DFT results

compound; case; functional; remark; Al 2p3/2 BE (vs. E_vac of the adsorbate-free surface, one-point calibration to experiment) [eV]
hydroxylated α-Al2O3(0001), with 15.3 bridging OH per nm²; Al atom (bonded to 3 O and Al of the surface) of the adsorbed product of the step O-H* + (O)2AlCl* → (O)3Al* + HCl (earlier: AlCl3 monomer binds at O-H and loses Cl as HCl, then the grafted group loses Cl as HCl to another O-H), coverage 0.73 per nm²; HSE06 ΔSCF on r2SCAN+rVV10 geometries; "its lab check passed, but had no case like this; its calibration, in a metal, may not carry over; the product may have lower forms"; 77.37